{"formula": "product adduct in the gas-phase ligand-exchange reaction of Ti(CH3)F3 with Al(CH3)3 to give Ti(CH3)2F2 and Al(CH3)2F", "case": "spin singlet", "xc": "ωB97X-D3(BJ)", "Ti-F distance (bond that the reaction breaks) [Å]": 2.04, "Ti-F Mayer bond order (bond that the reaction breaks)": 0.38, "Al-C distance (bond that the reaction breaks) [Å]": 4.13, "Al-C Mayer bond order (bond that the reaction breaks)": 0.00, "Ti-C distance (bond that the reaction forms) [Å]": 2.04, "Ti-C Mayer bond order (bond that the reaction forms)": 1.19}
{"formula": "hexagonal lanthanum sesquioxide", "sg": "P-3m1", "case": "Zr-vacancy pair (Zr_La–Vac_O), most stable geometry for each charge state", "xc": "DD-r2SCAN", "remark": "the supercell may bias an open shell's anisotropy; not checked against measurements", "slope of the formation energy with tensile biaxial strain in the (001) plane (charge +2, Fermi level at the valence band top) [meV/%]": 241, "slope of the formation energy with tensile strain under uniaxial stress along [100] (charge +2, Fermi level at the valence band top, minimum over orientations) [meV/%]": 46, "slope of the formation energy with tensile strain under uniaxial stress along [100] (charge +2, Fermi level at the valence band top, maximum over orientations) [meV/%]": 48}
{"formula": "rhombohedral Sb2Te3", "sg": "R-3m", "case": "Sr on Sb's site, in the growth that favours it most, with chemical potentials relative to the elements of -4.04 eV for Sr and -0.33 eV for Sb", "xc": "r2SCAN+rVV10 with HSE06 band edges", "remark": "an unsure finite-size correction; not checked against measurements", "formation energy with Fermi level at valence band top (charge -1) [eV]": 0.63, "formation energy with Fermi level in mid gap [eV]": 0.41}
{"formula": "Hf substituted at the W position in non-crystalline Ru46W28N26", "case": "mean value over the sites sampled", "xc": "r2SCAN", "remark": "a learned potential made the glass", "Bader charge of Hf [e]": 1.93, "Bader volume of Hf [Å³]": 11.6, "magnetic moment of Hf [μB]": 0, "distance from Hf to its nearest atom [Å]": 2.09}
{"formula": "Si dangling bond (backed by two Si and one O) with added H near the interface of SiO2 on Si(001) under 1.5% biaxial tension", "case": "0.8 Å deep in Si, measured from interface 2", "xc": "HISS", "remark": "one site in one model; a lower structure may be missing; the same calculation in HSE06 missed its lab check", "binding energy (positive if bound) relative to a free H atom (charge 0 before and after) [eV]": 3.43, "binding energy (positive if bound) relative to a free H atom (Fermi level at the VBM of Si) [eV]": 2.86, "binding energy (positive if bound) relative to a free H atom (Fermi level at mid-gap of Si) [eV]": 3.43, "binding energy (positive if bound) relative to a free H atom (Fermi level at the CBM of Si) [eV]": 3.43}
{"formula": "interstitial F at the metastable form of the coincidence interface of Si-terminated NiSi2(111) with N-terminated TiN(111)", "case": "one solute atom per 0.88 nm², matched at 7:12 surface cells, rotated by 10.9°, TiN strained by -2.8% and -2.8%", "xc": "RPBE", "remark": "the same calculation in r2SCAN missed its lab check; an idealized interface, with no sites tried inside the TiN; the clean interface may be only metastable; the fracture surfaces are metastable; the conductor would break within itself first", "Rice-Wang change in the work of separation per solute atom (negative if embrittling) (solute on the NiSi2 fracture surface) [eV]": -2.25}
{"formula": "wurtzite Ga0.67Sc0.33N(0001) film sandwiched between Al-terminated IrAl(001) electrodes under short-circuit conditions", "case": "8-cation-layer monodomain film, minority cations ordered in zigzag chains, sharp interfaces, CsCl-structure IrAl electrodes strained to the film lattice", "xc": "HSE06 band edges on the r2SCAN+rVV10 line-up", "remark": "this method missed its lab check", "electron barrier (interface that the polarization points away from) [eV]": 0.97, "electron barrier (interface that the polarization points toward) [eV]": 2.26, "hole barrier (interface that the polarization points away from) [eV]": 3.36, "hole barrier (interface that the polarization points toward) [eV]": 2.07}
{"formula": "near-interface Au_Si in the Si4O5N2/Si(001) system", "case": "3.4 Å deep in Si, measured from interface 1", "xc": "HISS", "remark": "one site in one model; shallow levels aren't counted", "stable charge with the Fermi level at the VBM of Si [e]": 1, "stable charge with the Fermi level at the CBM of Si [e]": -1}
{"formula": "AlSb", "sg": "F-43m", "case": "Pd on Al's site", "xc": "HSE06", "remark": "spin-orbit coupling matters here, and is left out; less sure for a partly filled d or f shell; a charge may not be stable", "transition level above valence band (-2/-3) [eV]": 1.64, "transition level below conduction band (-2/-3) [eV]": 0.12}
{"formula": "corundum (aluminum(III) oxide)", "case": "Mo substitutional on Al, charge +2, spin 1/2, about C1 symmetry, nucleus: Mo with 6 O at 1.81 to 2.02 Å, part of the defect and with the most spin", "xc": "r2SCAN on HSE06 geometries", "net spin on the atom (in its Voronoi cell) [electrons]": 0.777}
{"formula": "hafnium zirconate", "sg": "Pc", "case": "La-Y pair (La_Hf–Y_Hf), ordered alloy, lowest-energy configuration for each charge state", "xc": "r2SCAN", "remark": "not checked against measurements", "lowest principal value of the elastic dipole (positive if it expands the crystal) (charge 0) [eV]": 23.8, "middle principal value of the elastic dipole (positive if it expands the crystal) (charge 0) [eV]": 27.1, "highest principal value of the elastic dipole (positive if it expands the crystal) (charge 0) [eV]": 31.4}
{"formula": "bulk InF3", "sg": "R-3c", "case": "etch reaction InF3(s) + Hdmae(g) → InF2(dmae)(g) + HF(g) (dmae = 2-dimethylaminoethoxide)", "xc": "RPBE//r2SCAN+rVV10", "remark": "only r2SCAN+rVV10 has a lab check's verdict", "overall reaction energy per atom removed [eV]": 1.45}
{"formula": "amorphous In-Ga oxide (In:Ga = 1:5)", "case": "O atom (of a hydroxyl; neighbours Ga at 1.82 Å (which has 4 O), Ga at 2.05 Å (6 O); H at 0.980 Å; 0.98 Å from the defect) at interstitial H (charge -1; as a hydroxyl; nearest metals Ga at 2.3 Å, Ga at 2.6 Å, In at 2.7 Å, Ga at 2.8 Å and Ga at 3.1 Å)", "xc": "r2SCAN ΔSCF", "remark": "a learned potential made the glass; metals trap two of the electrons, and in HSE06 such forms are almost never as stable as charge +1; without the cell's charged background, about 0.2 eV higher per unit of positive charge", "core-level O 1s binding-energy shift (relative to its element's mean in the defect-free film) [eV]": 1.67}
{"formula": "amorphous In-Ga-Zn oxide (In:Ga:Zn = 1:4:1)", "case": "O atom (bonded to 1 In and 2 Ga at 1.82 to 2.13 Å), defect-free, quenched sample 7", "xc": "LAK on r2SCAN geometries", "remark": "such values missed their lab check; a learned potential made the glass", "quadrupole coupling C_Q of ¹⁷O [MHz]": 4.68}
{"formula": "a-SiO2 (1.4 free OH nm⁻²)", "case": "etch step (*O)3Si(OH) + H2O(g) + H2O(g) → (*O)2Si(OH)2 + *OH + H2O(g) (H2O breaking the Si-O back bond, with a second H2O as the proton's relay), reaction site: Si, initial bonds to O: 1.62, 1.64, 1.64 and 1.66 Å, bond broken: 1.66 Å, cell area: 1.45 nm²", "xc": "r2SCAN+rVV10", "remark": "not checked against measurements; one patch of a glass that a learned potential made; one site of one small amorphous model; the surface is metastable, as it has a lower form", "co-adsorption energy of both molecules before reaction (negative if bound) [eV]": -2.00, "reaction energy (from the separated reactants to the separated products) [eV]": -2.00, "reaction energy (from the separated reactants to the adsorbed products, before desorption) [eV]": -2.50, "desorption energy of the gaseous product [eV]": 0.50}
{"formula": "Ru", "sg": "P63/mmc", "case": "Mg-C pair (Mg on Ru's site and interstitial C), 96-site supercell, 4.51 Å apart, sharing 1 host neighbour, C beside 6 Ru", "xc": "PBEsol on rescaled r2SCAN geometries", "remark": "not checked against measurements; the interaction reaches far, so further shells and periodic images may matter", "binding energy (positive if they attract) [eV]": 0.068}
{"formula": "diffusion of Th within the plane of the Σ3 (112)/[1-10] symmetric tilt GB of FCC Ir", "xc": "PBEsol", "remark": "the same calculation in r2SCAN missed its lab check", "migration barrier of the pair of substitutional Th and a vacancy on Ir sites (along [1-10]) [eV]": 2.84, "migration barrier of the pair of substitutional Th and a vacancy on Ir sites (along [11-1]) [eV]": 3.67}
{"formula": "indium gallium zinc oxide", "sg": "P2/m", "case": "Mg-vacancy pair (Mg_Zn–Vac_Zn), no cation disorder, net spin moment per supercell 1 μB in charge state -1 and 0 μB in charge state -2", "xc": "DD-r2SCAN + one-dimensional multiphonon theory with HSE06 coupling", "remark": "one charge is never the lowest (negative U); the carrier changes its orbital on the way; from an extrapolated curve; near or past the s-wave limit, so it only shows fast capture; such values missed their lab check badly, and real capture can be far faster", "direct multiphonon capture cross-section at 300 K (hole capture at charge -2) [cm²]": 1.1e-13}
{"formula": "the gas-phase reaction Ru(C2H5)Cp(CO)2 + Si(CH3)(OSiH3)3 → Ru(C2H5)(CH3)(CO)2 + Si(OSiH3)3(cyclo[CHCHCHCHCH])", "case": "second reactant: a molecular model of a methyl; surface modeled: a low-k organosilicate", "xc": "ωB97X-D3(BJ)", "Si-C distance (new bond in the second product) [Å]": 1.87, "Si-C Mayer bond order (new bond in the second product)": 0.98, "Hirshfeld charge on the Si at the reaction site in the second product [e]": 0.56}
{"formula": "reaction Al(C2H5)2(Cp)* → Al(C2H5)2* + (Cp)* on Al/Ru-terminated RuAl(110)", "xc": "rev-vdW-DF2", "remark": "this method missed its lab check", "energy of the transition state relative to the gas-phase reactant [eV]": -3.01}
{"formula": "amorphous ternary oxide containing gallium and zinc in a mole ratio of 5 to 1", "case": "Ga atom (bonded to 5 O at 1.88 to 2.06 Å), quenched, defect-free, sample ID 6", "xc": "LAK on r2SCAN geometries", "remark": "such values missed their lab check; a learned potential made the glass", "quadrupole coupling C_Q of ⁷¹Ga [MHz]": -5.3}
{"formula": "S in place of Si at the CSL interface of tetragonal MoSi2(110) with β-Si3N4(0001)", "case": "1 solute per 0.53 nm², 3:1 surface unit cell match, twist angle 29.9°, Si3N4 strain 3.1% and 2.8%", "xc": "PBEsol", "remark": "not checked against measurements; an idealized interface, with no sites tried inside the Si3N4", "segregation energy from a substitutional site in bulk MoSi2 (negative if bound) (most stable site) [eV]": -1.81}
{"formula": "H-decorated V_O near the interface between the (100) face of orthorhombic Hf0.5Zr0.5O2 and amorphous SiO2", "case": "3.0 Å deep in the o-phase Hf0.5Zr0.5O2, relative to interface 1", "xc": "HSE06", "remark": "one site in one model; a nearby site is lower; a lower state of another sort isn't counted; the passivant doesn't stay bonded at the defect; its depth differs with its charge; not checked against measurements", "binding energy (positive if bound) relative to interstitial H 6.2 Å into the orthorhombic Hf0.5Zr0.5O2 (Fermi level at the VBM of orthorhombic Hf0.5Zr0.5O2) [eV]": 0.37, "binding energy (positive if bound) relative to interstitial H 6.2 Å into the orthorhombic Hf0.5Zr0.5O2 (Fermi level at mid-gap of orthorhombic Hf0.5Zr0.5O2) [eV]": 0.37}
{"formula": "monoclinic zirconium(IV) oxide", "sg": "P21/c", "case": "As substitutional on O, O site surrounded by 3 Zr atoms averaging 2.09 Å away, m_tot(q = +5) = 0 μB, m_tot(q = +4) = 1 μB, q = +4 not in its ground-state configuration", "xc": "HSE06", "remark": "it has rearranged away from the named sites; one charge is never the lowest (negative U); such barriers missed their lab check, and real ones can be far lower", "Marcus capture barrier (electron capture at charge +5) [eV]": 0.38}